DFT results

| Crystal | Symmetry | expt. | Theory | Result |
|---|---|---|---|---|
| orthorhombic barium zirconium sulfide | Cmmm | - | r2SCAN meta-GGA | energy of formation -2.11 eV per atom |
| alpha-titanium | P6₃/mmc | a = 2.95 Å (α, 298 K), density = 4.5 g/cm³ (α, hexagonal) | r2SCAN meta-GGA | lattice constant a 2.936 Å; lattice constant c 4.635 Å; density 4.595 g/cm³; mean distance to the nearest neighbour 2.871 Å; mean distance from Ti to its 12 nearest neighbours 2.904 Å |